Calculated properties

Ra₂MnS₃ [Pnma, no. 62] by r2SCAN+rVV10 (remark: without scattering by spins) -> lattice thermal conductivity along the a axis at room temperature from the Boltzmann transport equation with r2SCAN 2.01 W/(m·K), lattice thermal conductivity along the b axis at room temperature (BTE, r2SCAN) 2.95 W/(m·K), κ_ph ∥ c (300 K, BTE, r2SCAN) 1.88 W/(m·K), isotopically pure average lattice thermal conductivity at room temperature (r2SCAN, BTE) 2.28 W/(m·K), κ_L along the highest-κ direction at room temperature (r2SCAN, BTE) 2.95 W/(m·K)
MgBeS₂ [I-42d, no. 122] by r²SCAN -> lattice thermal conductivity along the a axis at room temperature from the Boltzmann transport equation with r2SCAN 25.51 W/(m·K), lattice thermal conductivity along the b axis at room temperature (BTE, r2SCAN) 25.51 W/(m·K), κ_ph ∥ c (300 K, BTE, r2SCAN) 21.43 W/(m·K), Λ at κ_cum/κ_L = 0.5 (r2SCAN phonon BTE, 300 K) 93.7 nm, isotopically pure average lattice thermal conductivity at room temperature (r2SCAN, BTE) 25.02 W/(m·K), four-phonon scattering rate of heat-carrying phonons normalized to their total rate at room temperature (Boltzmann equation, r2SCAN functional) 5.6 %
CdBeS2 [Pna21] by r²SCAN -> lattice thermal conductivity along the a axis at room temperature from the Boltzmann transport equation with r2SCAN 6.98 W/(m·K), lattice thermal conductivity along the b axis at room temperature (BTE, r2SCAN) 8.35 W/(m·K), κ_ph ∥ c (300 K, BTE, r2SCAN) 7.67 W/(m·K), Λ at κ_cum/κ_L = 0.5 (r2SCAN phonon BTE, 300 K) 244.2 nm, isotopically pure average lattice thermal conductivity at room temperature (r2SCAN, BTE) 7.87 W/(m·K), four-phonon scattering rate of heat-carrying phonons normalized to their total rate at room temperature (Boltzmann equation, r2SCAN functional) 8.3 %
CsCu3S3 [Pm-3n] by r²SCAN (remark: without scattering by electrons; metallic, and in good metals electrons carry most of the heat; the lattice part leaves out scattering by electrons, so may be too high) -> lattice thermal conductivity along the a axis at room temperature from the Boltzmann transport equation with r2SCAN 3.55 W/(m·K), lattice thermal conductivity along the b axis at room temperature (BTE, r2SCAN) 3.55 W/(m·K), κ_ph ∥ c (300 K, BTE, r2SCAN) 3.55 W/(m·K), isotopically pure average lattice thermal conductivity at room temperature (r2SCAN, BTE) 3.56 W/(m·K), κ_L along the highest-κ direction at room temperature (r2SCAN, BTE) 3.55 W/(m·K)
strontium metaphosphate [P2₁/c, no. 14] by r²SCAN -> lattice thermal conductivity along the a axis at room temperature from the Boltzmann transport equation with r2SCAN 2.72 W/(m·K), lattice thermal conductivity along the b axis at room temperature (BTE, r2SCAN) 1.27 W/(m·K), κ_ph ∥ c (300 K, BTE, r2SCAN) 1.47 W/(m·K), Λ at κ_cum/κ_L = 0.5 (r2SCAN phonon BTE, 300 K) 6.7 nm, isotopically pure average lattice thermal conductivity at room temperature (r2SCAN, BTE) 1.82 W/(m·K), four-phonon scattering rate of heat-carrying phonons normalized to their total rate at room temperature (Boltzmann equation, r2SCAN functional) 15.4 %
Th₂N₂Te [I4/mmm, no. 139] by r²SCAN -> lattice thermal conductivity along the a axis at room temperature from the Boltzmann transport equation with r2SCAN 14.49 W/(m·K), lattice thermal conductivity along the b axis at room temperature (BTE, r2SCAN) 14.49 W/(m·K), κ_ph ∥ c (300 K, BTE, r2SCAN) 2.87 W/(m·K), Λ at κ_cum/κ_L = 0.5 (r2SCAN phonon BTE, 300 K) 20.8 nm, isotopically pure average lattice thermal conductivity at room temperature (r2SCAN, BTE) 10.74 W/(m·K), four-phonon scattering rate of heat-carrying phonons normalized to their total rate at room temperature (Boltzmann equation, r2SCAN functional) 13.4 %
Cu₃NbTe₂Se₂ [Cmm2, no. 35] by r²SCAN -> lattice thermal conductivity along the a axis at room temperature from the Boltzmann transport equation with r2SCAN 4.97 W/(m·K), lattice thermal conductivity along the b axis at room temperature (BTE, r2SCAN) 4.93 W/(m·K), κ_ph ∥ c (300 K, BTE, r2SCAN) 4.59 W/(m·K), Λ at κ_cum/κ_L = 0.5 (r2SCAN phonon BTE, 300 K) 76.2 nm, isotopically pure average lattice thermal conductivity at room temperature (r2SCAN, BTE) 4.91 W/(m·K), four-phonon scattering rate of heat-carrying phonons normalized to their total rate at room temperature (Boltzmann equation, r2SCAN functional) 8.8 %
BeSiSbP [Cc] by r²SCAN -> lattice thermal conductivity along the a axis at room temperature from the Boltzmann transport equation with r2SCAN 48.20 W/(m·K), lattice thermal conductivity along the b axis at room temperature (BTE, r2SCAN) 45.62 W/(m·K), κ_ph ∥ c (300 K, BTE, r2SCAN) 50.42 W/(m·K), Λ at κ_cum/κ_L = 0.5 (r2SCAN phonon BTE, 300 K) 543.6 nm, isotopically pure average lattice thermal conductivity at room temperature (r2SCAN, BTE) 49.27 W/(m·K), four-phonon scattering rate of heat-carrying phonons normalized to their total rate at room temperature (Boltzmann equation, r2SCAN functional) 5.0 %
AlGeTe₃ [P-31m, no. 162] by r2SCAN+D4 -> lattice thermal conductivity along the a axis at room temperature from the Boltzmann transport equation with r2SCAN 5.19 W/(m·K), lattice thermal conductivity along the b axis at room temperature (BTE, r2SCAN) 5.19 W/(m·K), κ_ph ∥ c (300 K, BTE, r2SCAN) 0.95 W/(m·K), four-phonon scattering rate of heat-carrying phonons normalized to their total rate at room temperature (Boltzmann equation, r2SCAN functional) 5.0 %, Λ at κ_cum/κ_L = 0.5 (r2SCAN phonon BTE, 300 K) 44.8 nm, isotopically pure average lattice thermal conductivity at room temperature (r2SCAN, BTE) 3.84 W/(m·K)
Mg₂Sc₃CrS₈ [R-3m, no. 166] by r²SCAN (remark: without scattering by spins) -> lattice thermal conductivity along the a axis at room temperature from the Boltzmann transport equation with r2SCAN 11.51 W/(m·K), lattice thermal conductivity along the b axis at room temperature (BTE, r2SCAN) 11.51 W/(m·K), κ_ph ∥ c (300 K, BTE, r2SCAN) 11.70 W/(m·K), isotopically pure average lattice thermal conductivity at room temperature (r2SCAN, BTE) 11.65 W/(m·K), κ_L along the highest-κ direction at room temperature (r2SCAN, BTE) 11.70 W/(m·K)
MgZnSn₂Sb₄ [I-4, no. 82] by r2SCAN+rVV10 -> lattice thermal conductivity along the a axis at room temperature from the Boltzmann transport equation with r2SCAN 8.20 W/(m·K), lattice thermal conductivity along the b axis at room temperature (BTE, r2SCAN) 8.20 W/(m·K), κ_ph ∥ c (300 K, BTE, r2SCAN) 7.99 W/(m·K), Λ at κ_cum/κ_L = 0.5 (r2SCAN phonon BTE, 300 K) 226.7 nm, isotopically pure average lattice thermal conductivity at room temperature (r2SCAN, BTE) 8.27 W/(m·K), four-phonon scattering rate of heat-carrying phonons normalized to their total rate at room temperature (Boltzmann equation, r2SCAN functional) 19.1 %
MgBeSn₂P₄ [I-4, no. 82] by r2SCAN+rVV10 -> lattice thermal conductivity along the a axis at room temperature from the Boltzmann transport equation with r2SCAN 20.58 W/(m·K), lattice thermal conductivity along the b axis at room temperature (BTE, r2SCAN) 20.58 W/(m·K), κ_ph ∥ c (300 K, BTE, r2SCAN) 19.61 W/(m·K), Λ at κ_cum/κ_L = 0.5 (r2SCAN phonon BTE, 300 K) 271.4 nm, isotopically pure average lattice thermal conductivity at room temperature (r2SCAN, BTE) 21.96 W/(m·K), four-phonon scattering rate of heat-carrying phonons normalized to their total rate at room temperature (Boltzmann equation, r2SCAN functional) 6.5 %
ilmenite-type ZnSnO3 [R-3] by r²SCAN -> lattice thermal conductivity along the a axis at room temperature from the Boltzmann transport equation with r2SCAN 7.61 W/(m·K), lattice thermal conductivity along the b axis at room temperature (BTE, r2SCAN) 7.61 W/(m·K), κ_ph ∥ c (300 K, BTE, r2SCAN) 5.88 W/(m·K), Λ at κ_cum/κ_L = 0.5 (r2SCAN phonon BTE, 300 K) 46.1 nm, isotopically pure average lattice thermal conductivity at room temperature (r2SCAN, BTE) 7.12 W/(m·K), four-phonon scattering rate of heat-carrying phonons normalized to their total rate at room temperature (Boltzmann equation, r2SCAN functional) 12.0 %
TiSn₇O₁₆ [Immm, no. 71] by r²SCAN -> lattice thermal conductivity along the a axis at room temperature from the Boltzmann transport equation with r2SCAN 23.98 W/(m·K), lattice thermal conductivity along the b axis at room temperature (BTE, r2SCAN) 21.74 W/(m·K), κ_ph ∥ c (300 K, BTE, r2SCAN) 24.69 W/(m·K), Λ at κ_cum/κ_L = 0.5 (r2SCAN phonon BTE, 300 K) 75.0 nm, isotopically pure average lattice thermal conductivity at room temperature (r2SCAN, BTE) 24.18 W/(m·K), four-phonon scattering rate of heat-carrying phonons normalized to their total rate at room temperature (Boltzmann equation, r2SCAN functional) 3.9 %
Cu₃AlSe₄ [I-42m, no. 121] by r²SCAN (remark: without scattering by electrons; metallic, and in good metals electrons carry most of the heat; the lattice part leaves out scattering by electrons, so may be too high) -> lattice thermal conductivity along the a axis at room temperature from the Boltzmann transport equation with r2SCAN 10.64 W/(m·K), lattice thermal conductivity along the b axis at room temperature (BTE, r2SCAN) 10.64 W/(m·K), κ_ph ∥ c (300 K, BTE, r2SCAN) 10.76 W/(m·K), isotopically pure average lattice thermal conductivity at room temperature (r2SCAN, BTE) 10.88 W/(m·K), κ_L along the highest-κ direction at room temperature (r2SCAN, BTE) 10.76 W/(m·K)
Hf2TiO6 [P42/mnm] by r²SCAN -> lattice thermal conductivity along the a axis at room temperature from the Boltzmann transport equation with r2SCAN 7.11 W/(m·K), lattice thermal conductivity along the b axis at room temperature (BTE, r2SCAN) 7.11 W/(m·K), κ_ph ∥ c (300 K, BTE, r2SCAN) 8.28 W/(m·K), Λ at κ_cum/κ_L = 0.5 (r2SCAN phonon BTE, 300 K) 19.9 nm, isotopically pure average lattice thermal conductivity at room temperature (r2SCAN, BTE) 7.55 W/(m·K), four-phonon scattering rate of heat-carrying phonons normalized to their total rate at room temperature (Boltzmann equation, r2SCAN functional) 11.1 %
Ag₂GaAlO₄ [P-3m1, no. 164] by r²SCAN -> lattice thermal conductivity along the a axis at room temperature from the Boltzmann transport equation with r2SCAN 27.91 W/(m·K), lattice thermal conductivity along the b axis at room temperature (BTE, r2SCAN) 27.91 W/(m·K), κ_ph ∥ c (300 K, BTE, r2SCAN) 26.01 W/(m·K), Λ at κ_cum/κ_L = 0.5 (r2SCAN phonon BTE, 300 K) 41.2 nm, isotopically pure average lattice thermal conductivity at room temperature (r2SCAN, BTE) 27.74 W/(m·K), four-phonon scattering rate of heat-carrying phonons normalized to their total rate at room temperature (Boltzmann equation, r2SCAN functional) 12.0 %
cobalt diphosphide [P2₁/c, no. 14] by r²SCAN -> lattice thermal conductivity along the a axis at room temperature from the Boltzmann transport equation with r2SCAN 53.68 W/(m·K), lattice thermal conductivity along the b axis at room temperature (BTE, r2SCAN) 64.69 W/(m·K), κ_ph ∥ c (300 K, BTE, r2SCAN) 59.49 W/(m·K), Λ at κ_cum/κ_L = 0.5 (r2SCAN phonon BTE, 300 K) 78.2 nm, isotopically pure average lattice thermal conductivity at room temperature (r2SCAN, BTE) 57.23 W/(m·K), four-phonon scattering rate of heat-carrying phonons normalized to their total rate at room temperature (Boltzmann equation, r2SCAN functional) 4.0 %
stannite-type CuZn₂InS₄ by r²SCAN -> lattice thermal conductivity along the a axis at room temperature from the Boltzmann transport equation with r2SCAN 13.61 W/(m·K), lattice thermal conductivity along the b axis at room temperature (BTE, r2SCAN) 13.61 W/(m·K), κ_ph ∥ c (300 K, BTE, r2SCAN) 13.44 W/(m·K), Λ at κ_cum/κ_L = 0.5 (r2SCAN phonon BTE, 300 K) 233.9 nm, isotopically pure average lattice thermal conductivity at room temperature (r2SCAN, BTE) 13.74 W/(m·K), Γ_4ph/Γ_total of heat-carrying phonons (r2SCAN, 300 K) 17.2 %
BaSiTeO₆ [P312, no. 149] by r²SCAN -> lattice thermal conductivity along the a axis at room temperature from the Boltzmann transport equation with r2SCAN 10.58 W/(m·K), lattice thermal conductivity along the b axis at room temperature (BTE, r2SCAN) 10.58 W/(m·K), κ_ph ∥ c (300 K, BTE, r2SCAN) 4.85 W/(m·K), Λ at κ_cum/κ_L = 0.5 (r2SCAN phonon BTE, 300 K) 28.0 nm, isotopically pure average lattice thermal conductivity at room temperature (r2SCAN, BTE) 8.78 W/(m·K), four-phonon scattering rate of heat-carrying phonons normalized to their total rate at room temperature (Boltzmann equation, r2SCAN functional) 5.3 %
Ag2ZnSnS4 [I-42m] by r²SCAN -> lattice thermal conductivity along the a axis at room temperature from the Boltzmann transport equation with r2SCAN 1.58 W/(m·K), lattice thermal conductivity along the b axis at room temperature (BTE, r2SCAN) 1.58 W/(m·K), κ_ph ∥ c (300 K, BTE, r2SCAN) 0.84 W/(m·K), Λ at κ_cum/κ_L = 0.5 (r2SCAN phonon BTE, 300 K) 7.4 nm, isotopically pure average lattice thermal conductivity at room temperature (r2SCAN, BTE) 1.34 W/(m·K), Γ_4ph/Γ_total of heat-carrying phonons (r2SCAN, 300 K) 31.8 %
BeCdGe₂As₄ [I-4, no. 82] by r2SCAN+rVV10 -> lattice thermal conductivity along the a axis at room temperature from the Boltzmann transport equation with r2SCAN 15.31 W/(m·K), lattice thermal conductivity along the b axis at room temperature (BTE, r2SCAN) 15.31 W/(m·K), κ_ph ∥ c (300 K, BTE, r2SCAN) 12.14 W/(m·K), Λ at κ_cum/κ_L = 0.5 (r2SCAN phonon BTE, 300 K) 279.2 nm, isotopically pure average lattice thermal conductivity at room temperature (r2SCAN, BTE) 14.77 W/(m·K), four-phonon scattering rate of heat-carrying phonons normalized to their total rate at room temperature (Boltzmann equation, r2SCAN functional) 11.8 %
Ag2InAlO4 [P-3m1] by r²SCAN -> lattice thermal conductivity along the a axis at room temperature from the Boltzmann transport equation with r2SCAN 14.37 W/(m·K), lattice thermal conductivity along the b axis at room temperature (BTE, r2SCAN) 14.37 W/(m·K), κ_ph ∥ c (300 K, BTE, r2SCAN) 18.13 W/(m·K), Λ at κ_cum/κ_L = 0.5 (r2SCAN phonon BTE, 300 K) 42.2 nm, isotopically pure average lattice thermal conductivity at room temperature (r2SCAN, BTE) 15.73 W/(m·K), four-phonon scattering rate of heat-carrying phonons normalized to their total rate at room temperature (Boltzmann equation, r2SCAN functional) 12.4 %
Ag₂BeSiSe₄ [I-4, no. 82] by r2SCAN+rVV10 -> lattice thermal conductivity along the a axis at room temperature from the Boltzmann transport equation with r2SCAN 0.88 W/(m·K), lattice thermal conductivity along the b axis at room temperature (BTE, r2SCAN) 0.88 W/(m·K), κ_ph ∥ c (300 K, BTE, r2SCAN) 0.59 W/(m·K), Λ at κ_cum/κ_L = 0.5 (r2SCAN phonon BTE, 300 K) 4.5 nm, isotopically pure average lattice thermal conductivity at room temperature (r2SCAN, BTE) 0.79 W/(m·K), r2SCAN+rVV10 four-phonon scattering fraction for heat-carrying modes at room temperature 29.6 %